With r2SCAN+rVV10, we obtain for pentakis(dimethylamido)tantalum adsorbed on clean (0001) facet of Ru (surface cell area 1.01 nm²) a minimum Ta(molecule)–Ru(surface) distance of 2.73 Å, a minimum N(molecule)–Ru(surface) distance of 2.18 Å, a minimum C(molecule)–Ru(surface) distance of 2.44 Å, a maximum Ta-N bond elongation upon adsorption of 14 % and a Q_Bader(adsorbate) of -0.25 e.

With DFT (r2SCAN), we obtain for a Zn atom (bonded to 4 O at 1.94 to 2.00 Å) (the lower in coupling of 2 such) in amorphous In-Ga-Zn oxide (In:Ga:Zn = 3:1:2) (defect-free, quenched sample 2) (remark: such values missed their lab check; a learned potential made the glass) a ⁶⁷Zn NQCC (C_Q) of 6.0 MHz and an electric-field-gradient (EFG) asymmetry η of 0.34.

With LAK on r2SCAN geometries, we obtain for an In atom (neighbours O at 2.15, 2.20, 2.27, 2.28, 2.32 and 2.42 Å; nearest metal Zn at 3.16 Å; 2.58 Å from the defect) at an O vacancy (charge +1; the missing O was bonded to 3 In and 1 Zn; nearest metals In at 2.1 Å, Zn at 2.2 Å, In at 2.6 Å, In at 3.1 Å and In at 3.3 Å) in amorphous InGaZnO4 (cooled at 3 K/ps) (remark: not checked against measurements; a learned potential made the glass; it may ionize in a larger cell; the isotropic part lacks core polarization; this form is never the stable one in HSE06) a Fermi contact term for ¹¹⁵In of 464 MHz, a ¹¹⁵In hyperfine coupling tensor principal component (smallest in magnitude) of 457 MHz, a ¹¹⁵In hyperfine coupling tensor principal component (intermediate in magnitude) of 459 MHz and a ¹¹⁵In A-tensor principal value (largest by absolute value) of 478 MHz.

With hybrid DFT (HSE06), we obtain for substitutional Au on the In site in cubic InP [F-43m] (net spin moment: 2 μB for charge 0, 1 μB for charge -1) (remark: the spin is unsure; such barriers missed their lab check, and real ones can be far lower) a Marcus activation energy for electron capture by the defect in charge state 0 of 0.98 eV and a hole capture barrier from Marcus theory (initial charge state -1) of 0.20 eV.

Calculations on La-doped polar orthorhombic ZrO2 (Pca2₁) with La on 6.25% of cation sites and charge-compensating vacancies on 1.56% of O sites ((111) growth plane, +1% biaxial strain, disorder represented by a single quasi-random Zr30La2O63 supercell) with DFT (LDA) (remark: not checked against measurements) yield a tr(ε^S)/3 (static, relative) of 27.3, a film k value (static, out-of-plane, fixed strain) of 27.2, a mean optical dielectric constant of 5.45, a static dielectric constant along the long a axis at fixed strain of 22.8, a static dielectric constant along b at fixed strain of 28.5 and a static dielectric constant parallel to the polarization axis c at constant strain of 30.5.

Calculations on I-atom loss on electron ionization of gaseous SiF2I (products: SiF2⁺ + I + 2 e⁻) with r2SCAN-D4//ωB97X-D3(BJ) (remark: not checked against measurements) yield a thermodynamic threshold energy at 0 K of 11.97 eV.

With hybrid DFT (HSE06), we obtain for tetragonal Al2Ti [I41/amd] (after r2SCAN structural relaxation) a Sharvin conductance per unit area through the (001) plane of 0.261 ×10¹⁵ S/m², a Sharvin conductance per unit area through the (100) plane of 0.390 ×10¹⁵ S/m², a Sharvin conductance per unit area through the (110) plane of 0.396 ×10¹⁵ S/m², a Sharvin conductance per unit area through the (101) plane of 0.387 ×10¹⁵ S/m² and a Sharvin conductance per unit area through the (111) plane of 0.395 ×10¹⁵ S/m².

With r2SCAN+rVV10, we obtain for AlMe2Cl adsorbed on β-Si3N4(10-10) with 4.5 NH2 and 4.5 NH per nm² (0.76 intact molecules per nm²) (remark: not checked against measurements) an adsorption energy relative to ½ [AlMe2Cl]2 of -1.25 eV.

Calculations on the metathesis reaction Co(CH2CHCH2)(CO)3 + AlH3 → CoH(CO)3 + AlH2(CH2CHCH2) in the gas phase with ωB97X-D3(BJ) yield a new Co–H bond length in the first product of 1.50 Å, a Mayer bond order of the first product's new cobalt–hydrogen bond of 0.70, a partial atomic charge (Hirshfeld) on Co in product 1 of -0.07 e, a newly formed Al–C bond distance in product 2 of 2.01 Å, a Mayer bond order (MBO) of the newly formed Al–C bond in the second product of 1.56 and a partial atomic charge of aluminum in the second product (Hirshfeld method) of 0.39 e.

Calculations on the etch step (*O)3SnF + HF(g) + H2O(g) → (*O)2SnF2···*OH + H2O(g) (HF adding across the Sn-O back bond, with H2O as the proton's relay; Sn in place of the reacting Si atom) on low-cristobalite SiO2(101) carrying 4.9 single silanol (≡Si–OH) sites per nm² (cell area 1.63 nm²) with rev-vdW-DF2//r2SCAN+rVV10 (remark: not checked against measurements) yield an E(slab with both reactants co-adsorbed) − E(slab) − ΣE(isolated molecules) of -1.50 eV, an overall reaction energy (isolated reactants to isolated products) of -0.72 eV, an overall reaction energy at the best site identified (reactants and products both separated) of -0.81 eV, a ΔE_rxn from isolated reactants to adsorbed products (before desorption) of -1.53 eV and a desorption energy of the gas-phase product of 0.81 eV.

With LAK + Boltzmann transport, we obtain for Al-terminated C2/m CuAl(001) with one adsorbed O atom per cell (cut with its top layer 0.22 Å above the next (Al) layer, termination variant 1, 146 Å² surface cell, cell with β = 125°) (remark: the same calculation in r2SCAN missed its lab check on pure metals; the bare face reconstructs in this cell; includes a change of the whole surface's reconstruction) a diffusivity of surface scattering, 1 - p (0 if perfectly specular) of 0.827, a direction-averaged (ρ − ρ_bulk)·d per surface of a thick film of 19.43 μΩ cm nm, a resistivity increase due to surface scattering times film thickness, per surface, for thick films carrying current along [010] of 12.79 μΩ cm nm, a resistivity increase due to surface scattering times film thickness, per surface, for thick films carrying current along [100] of 26.04 μΩ cm nm, a diffuse scattering cross section per defect of 37.3 Å² and a Δ(ρd) at 1 defect/nm², relative to the clean surface of 8.75 μΩ cm nm.

With DFT (PBEsol), we obtain for ZrO2:In (12.5 cat%) in the monoclinic P21/c phase with compensating V_O on 3.12% of sites (zero stress, one Zr28In4O62 special quasirandom structure (SQS)) (remark: not checked against measurements) a minimum pseudocubic lattice parameter of 5.162 Å, a second-longest pseudocubic lattice parameter of 5.196 Å and a largest pseudocubic lattice parameter of 5.325 Å.

Calculations on the gas-phase reaction TaCl4(dmae) → TaCl4 + dmae (dmae: 2-dimethylaminoethoxo) with a collision-limit estimate on ωB97M(2)//PBE0-D3(BJ) (remark: not checked against measurements) yield an upper limit of log10 k∞ (k∞ in s⁻¹) at 200 °C of -32.5, an upper limit of log10 k∞ (k∞ in s⁻¹) at 300 °C of -23.1 and an upper limit of log10 k∞ (k∞ in s⁻¹) at 400 °C of -16.6.

With DFT (r2SCAN), we obtain for interstitial F at the (211) twin boundary in θ-CuAl2 (most stable interstitial site, one solute atom per 0.74 nm²) (remark: not checked against measurements) a ΔE_seg (bulk interstitial reference in CuAl2, negative = segregation favored) of -0.47 eV.

With PBE0-D3(BJ), we obtain for the gas-phase reaction Al(CH3O)I2 → AlHI2 + HCHO (remark: not checked against measurements) a reaction enthalpy at 298 K of 220.3 kJ/mol and a ΔS_rxn (298 K, 1 bar) of 146 J/(mol K).

With DFT (r2SCAN), we obtain for crystalline InGaZnO4 (R3m) at a substitutional Zr doping level of 1.4×10²¹/cm³ (Ga-site fraction 11.1%) (periodically doped crystal, Ga and Zn segregated by layer, neutral dopants, cell held at the pristine r2SCAN size and shape, no spin-orbit interaction) (remark: not checked against measurements) a Fermi energy measured from the bottom of the conduction band in the dopant-free host with as many added electrons and a uniform neutralizing background of 1.344 eV.

With r2SCAN+rVV10, we obtain for the reaction O(surface) + F2(g) → 2 F(surface) + 1/2 O2(g) on α-MoO3(010) (initially bare) after replacement of 0.8 O/nm² with 2 F per O (1.29 nm² supercell) (remark: not checked against measurements; the slab may be too thin) an integral reaction energy at this coverage, averaged from zero coverage of -3.14 eV.

Calculations on the gas-phase reaction BMe(NMe2)2 → BMe(NMe2) + NMe2 with a collision-limit estimate on ωB97M-V//PBE0-D3(BJ) (remark: not checked against measurements) yield an upper limit of log10 k∞ (k∞ in s⁻¹) at 200 °C of -30.5, an upper limit of log10 k∞ (k∞ in s⁻¹) at 300 °C of -21.7 and an upper limit of log10 k∞ (k∞ in s⁻¹) at 400 °C of -15.5.

With DFT (PBEsol), we obtain for a coherent rutile TiO2/ZrO2 multilayer with periodic (110) stacking (alternating 1 and 3 cation layers, stress-free, space group Pm, axes of the ideal rutile cell with a ≤ b) (remark: the same calculation in r2SCAN+rVV10 missed its lab check; the cell is polar, so this may be a frozen ferroelectric's response; undoped rutile TiO2 comes out much too soft) a frequency of the soft mode polarized along a of 166 1/cm, a soft-mode frequency along the b axis of 166 1/cm, a soft TO mode frequency for E ∥ c of 257 1/cm, a Δε_soft/ε_ion along a of 0.23, a relative weight of the soft mode in the phonon part of the permittivity (E ∥ b) of 0.23 and a Δε_soft/ε_ion along c of 0.11.

With r2SCAN+rVV10, we obtain for the reaction Si-O + HF → Si-F + H-O of one molecule with one Si-O bond in organosilicate glass (SiCOH) with CH3/Si = 1/3 (Si30C10O55H30 model) (after reaction at a typical 1.62 Å bond between the Si under attack (4 O neighbors) and the leaving O (2 Si neighbors, bond angle 132°)) (remark: the glass is a bond-switching model) a Si–O distance (attacked atom to leaving atom) of 3.40 Å, a Si–F_mol distance at the attacked Si of 1.58 Å, a separation between the incoming molecule's F and the transferred H of 3.32 Å and a distance of the transferred hydrogen atom from the leaving oxygen atom of 0.97 Å.

With r2SCAN+rVV10, we obtain for a short-circuited Pt(001)/BaTiO3(001)/Pt(001) capacitor with a tetragonal P4mm film (17 cation planes thick, ending in BaO, fcc Pt strained to fit the film, abrupt single-domain model, planes counted from the interface that the polarization points away from) (remark: not checked against measurements) an average cation Bader charge in cation layer 13 of 1.56 e, an average cation Bader charge in cation layer 14 of 2.28 e, an average cation Bader charge in cation layer 15 of 1.57 e, an average cation Bader charge in cation layer 16 of 2.27 e and an average cation Bader charge in cation layer 17 of 1.54 e.

With LAK on r2SCAN geometries, we obtain for a Ga atom (bonded to 5 O; 3.21 Å from the defect) at an O vacancy holding one H (charge -1; as H on metal; the missing O was bonded to 2 In and 1 Ga; nearest metals Ga at 1.7 Å, In at 2.1 Å, Zn at 2.7 Å, In at 3.4 Å and Zn at 3.5 Å) in a-In–Ga–Zn–O with cation ratio In:Ga:Zn = 4:2:3 (remark: such values missed their lab check; a learned potential made the glass; it may ionize in a larger cell; metals trap two of the electrons, and in HSE06 such forms are almost never as stable as charge +1; includes a lasting rearrangement of the glass) a ⁷¹Ga quadrupole coupling C_Q (eQV_zz/h) of 8.0 MHz.

Calculations on Pb on Hf's site in monoclinic HfO2 [P21/c] (in its lowest form at each charge) with hybrid DFT (HSE06) (remark: not checked against measurements) yield a lowest eigenvalue of the elastic dipole tensor in charge state 0 (positive for lattice expansion) of 4.3 eV, a median of the three elastic dipole tensor eigenvalues for the defect with charge 0 (positive when the crystal tends to expand) of 5.8 eV and a maximum eigenvalue of the elastic dipole tensor Pij for q = 0 (positive = expansive) of 7.4 eV.

Calculations on t-PbTiO3 with V_Pb at the 180° DW on (110) (a and b constrained to SrTiO3 substrate values, total defect charge q = -2, defect at x, y, z = (0, 0, 0) in the non-polar parent phase cell, one per 91 Å² of wall area) with LDA on r2SCAN+rVV10 geometries (remark: not checked against measurements; uncorrected for its images' field, which can attract the wall) yield a defect–wall interaction energy, with attraction counted as positive of 0.111 eV and an absolute energy difference between the two domains of 0.000 eV.

With B2GP-PLYP-D3(BJ)//ωB97X-D3(BJ), we obtain for the gas-phase dissociative electron attachment e⁻ + Ge(CH2SiMe3)Cl3 → GeCl3 + CH2SiMe3⁻ (remark: not checked against measurements) a thermodynamic threshold energy at 0 K of 2.69 eV.

Calculations on the gas-phase dissociation Ru(C2Me2)(CO)4 → Ru(CO)4 + MeC≡CMe (C2Me2: 2-butyne) with B2GP-PLYP-D3(BJ)//ωB97X-D3(BJ) (remark: not checked against measurements) yield a bond dissociation energy at 0 K of 1.13 eV.

With CCSD(T)//ωB97X-D3(BJ), we obtain for the gas-phase dissociative electron attachment e⁻ + SiCl(NH3) → Si(NH3)⁻ (as loosely held pieces) + Cl (remark: not checked against measurements) a thermodynamic threshold energy at 0 K of 3.52 eV.

Calculations on the unimolecular gas-phase decomposition of WF5(OH) to WF5 + OH with ωB97M-V//ωB97X-D3(BJ) (remark: not checked against measurements) yield a bond dissociation energy at 0 K of 3.99 eV.

With HSE06 on r2SCAN geometries, we obtain for the Si vacancy at the Lomer edge dislocation in Si [Fd-3m] (Burgers vector 1/2⟨110⟩, line along ⟨110⟩, glide plane (001), core structure: 5/7 ring, one defect per 15.4 Å of line) (remark: the same calculation in r2SCAN missed its lab check; the crystal between the cell's cores is strongly sheared) a defect–dislocation interaction energy at defect charge q = 0, with attraction counted as positive of 2.23 eV.

With transition-state theory on rev-vdW-DF2//r2SCAN+rVV10, we obtain for the reaction [C4H4N]* + Mo(CO)6 → [C4H4N]Mo(CO)5* + CO at a full inhibitor layer of pyrrole (bound by pyrrole → C4H4N* + ½ H2; 4.6 per nm²) on clean (110) facet of Mo (1.54 nm² slab cell, gas phase at 10 Pa) (remark: not checked against measurements; with estimated vibrations) a log₁₀ of the net reaction rate per surface site (s⁻¹) at 150 °C, side reactions ignored of -9.5, a log₁₀ of the net reaction rate per surface site (s⁻¹) at 250 °C, side reactions ignored of -8.4 and a log₁₀ of the net reaction rate per surface site (s⁻¹) at 350 °C, side reactions ignored of -7.6.

With ωB97X-D3(BJ), we obtain for gaseous SeOF4⁺ (doublet, cation of: tetrafluorooxoselenium) a zero point energy (ZPE) of 0.385 eV, a minimum harmonic frequency ω_min of 136 1/cm and a harmonic wavenumber of the highest-frequency mode of 868 1/cm.

Calculations on Ta-substituted 2H-MoSe2 (P63/mmc, 4.17% of Mo replaced, N_Ta = 6.7×10²⁰ cm⁻³) (bulk layered structure, periodically repeated neutral impurities, r2SCAN+rVV10 lattice of the pure host, spin-orbit coupling not included) with r2SCAN on r2SCAN+rVV10 geometries (remark: the same calculation in HSE06 missed its lab check) yield a theoretical ΔEg (undoped host, same hole density, jellium background) of 0.009 eV.